PET-OMAD-S+D3(BJ) (machine-learned potential) run on In4Se3S [P3m1], neutral S vacancy, 32-atom cell, from the pure elements finished: formation energy = 2.72 eV
PBE run on Tl2WCl6 (thallium tungsten chloride) [Fm-3m, #225], V_W^{0} defect, 36-site supercell, all Δμ = 0 relative to the elemental phases finished: formation energy = 0.03 eV
r2SCAN run on Co4GeSi3 [R3, #146], Ge_Si^{0} defect, 32-site supercell, all Δμ = 0 relative to the elemental phases finished: formation energy = 0.97 eV
r2SCAN+D3(BJ)-ATM run on YAlO3 [R32], neutral Y interstitial, 40-atom cell, from the pure elements (remark: doubtful: it includes the strain energy of another functional's geometry) finished: formation energy = 3.25 eV
PBEsol run on SnGe15 (tin germanide) [P3m1, #156], V_Ge^{0} defect (site 1 of 15), 48-atom cell, Sn-rich growth conditions (remark: doubtful) finished: formation energy = 2.02 eV
PBEsol run on α-quartz GeO2 [P3_221, #154], V_Ge^{0} defect, 27-atom cell, Ge-rich growth conditions finished: formation energy = 11.92 eV
PBE run on In6PAs4Sb [Pm, #6], In_As^{0} defect (site 4 of 4), 24-site supercell, all Δμ = 0 relative to the elemental phases (remark: doubtful) finished: formation energy = 1.71 eV
LAK run on Al5P2As3 [R3m, #160], Li_i^{0} defect, 40-site supercell, all Δμ = 0 relative to the elemental phases (remark: doubtful: it includes the strain energy of another functional's geometry) finished: formation energy = 0.98 eV
PET-OMat-S (machine-learned potential) run on CaMgC4 (calcium magnesium carbide) [Cm, #8], Mg_i^{0} defect, 24-site supercell, all Δμ = 0 relative to the elemental phases finished: formation energy = 1.06 eV
MACE-MPA-0 (machine-learned potential) run on Ge2InSbTe5 [P3m1, #156], Sb_Te^{0} defect (site 5 of 5), 36-site supercell, all Δμ = 0 relative to the elemental phases (remark: doubtful: it includes the strain energy of another functional's geometry) finished: formation energy = 0.72 eV
PBEsol run on ScSbSeTe2, neutral Te-on-Sb antisite in a sheet, 35-atom cell, from the pure elements finished: formation energy = 1.28 eV
PET-OMat-S+D3(BJ) (machine-learned potential) run on BiSb3STe5 [Cm, #8], V_Te^{0} defect (site 2 of 5), 30-site supercell, all Δμ = 0 relative to the elemental phases finished: formation energy = 1.41 eV
SevenNet-l3i5 (machine-learned potential) run on BaSr2Ti3O9 [P-3m1], neutral O vacancy (site 1 of 2), 30-atom cell, from the pure elements finished: formation energy = 4.89 eV
PBE run on Ge3Si3N8 [Pm], neutral N vacancy (site 7 of 8), 28-atom cell, from the pure elements (remark: doubtful: it includes the strain energy of another functional's geometry) finished: formation energy = 1.91 eV
r2SCAN run on SrSnP (strontium tin phosphide) [P4/nmm, #129], V_P^{0} defect, 24-site supercell, all Δμ = 0 relative to the elemental phases finished: formation energy = 1.33 eV
PBEsol run on SnSiO4 [P-421m], neutral Sn-on-Si antisite, 24-atom cell, from the pure elements finished: formation energy = 3.65 eV
PET-MAD-S 1.6 (machine-learned potential) run on SnGeO2 [P4/nmm], neutral Ge vacancy, 32-atom cell, from the pure elements (remark: doubtful: it includes the strain energy of another functional's geometry) finished: formation energy = 1.00 eV
PW91 run on WMoSe4 (tungsten molybdenum selenide) [P-6m2, #187], V_Se^{0} defect (next to 3 Mo), 24-site supercell, all Δμ = 0 relative to the elemental phases (remark: doubtful: it includes the strain energy of another functional's geometry) finished: formation energy = 2.71 eV
r2SCAN+D3(BJ) run on GeSSe [P-3m1, #164], V_S^{0} defect, 54-site supercell, all Δμ = 0 relative to the elemental phases finished: formation energy = 1.51 eV
MACE-MPA-0 (machine-learned potential) run on Mg2AsBr [R3m, #160], V_Br^{0} defect, 28-site supercell, all Δμ = 0 relative to the elemental phases finished: formation energy = 3.18 eV
r2SCAN+D3(BJ) run on SbSeI [Pnma], neutral Se vacancy, 24-atom cell, from the pure elements finished: formation energy = 1.47 eV
WC run on HfZr3O8 (hafnium zirconium oxide) [I-42m, #121], V_O^{0} defect (next to 1 Hf and 1 Zr), 24-site supercell, all Δμ = 0 relative to the elemental phases (remark: doubtful: it includes the strain energy of another functional's geometry) finished: formation energy = 6.28 eV
optB88-vdW run on PdSeS [P21/c], neutral Pd vacancy (site 1 of 2), 24-atom cell, from the pure elements (remark: doubtful: it includes the strain energy of another functional's geometry) finished: formation energy = 1.39 eV
PET-OMat-S (machine-learned potential) run on K5SnAs3 [P21/c], neutral Sn interstitial, 36-atom cell, from the pure elements finished: formation energy = 1.16 eV
PBEsol run on MgY intermetallic [P-6m2, #187], V_Y^{0} defect (next to 3 Mg and 9 Y), 24-atom cell, Mg-rich growth conditions finished: formation energy = 1.05 eV
PBE run on InN [F-43m], neutral In interstitial, 32-atom cell, N-rich (remark: doubtful: it includes the strain energy of another functional's geometry) finished: formation energy = 7.29 eV
SCAN run on NbSi2C3 [P3m1], neutral C-on-Si antisite (site 1 of 2), 24-atom cell, from the pure elements (remark: doubtful: it includes the strain energy of another functional's geometry) finished: formation energy = 4.03 eV
PET-OMat-S (machine-learned potential) run on Na2Cu2TeO6 [C2/m, #12], V_Na^{0} defect, 33-site supercell, all Δμ = 0 relative to the elemental phases finished: formation energy = 3.14 eV
r2SCAN run on PtSeTe [P3m1, #156], Se_Te^{0} defect, 27-site supercell, all Δμ = 0 relative to the elemental phases (remark: doubtful: it includes the strain energy of another functional's geometry) finished: formation energy = -0.03 eV
PET-MAD-S 1.6 (machine-learned potential) run on rock-salt HfN [Fm-3m], neutral Hf vacancy, 32-atom cell, N-rich finished: formation energy = -2.18 eV
PBEsol run on Ba3Al2Si2 (barium aluminum silicide) [Immm, #71], V_Al^{0} defect, 35-site supercell, all Δμ = 0 relative to the elemental phases finished: formation energy = 1.52 eV
SevenNet-l3i5 (machine-learned potential) run on Ga3P2As [P3m1, #156], P_Ga^{0} defect (next to 3 As and 1 P), 24-site supercell, all Δμ = 0 relative to the elemental phases finished: formation energy = 1.64 eV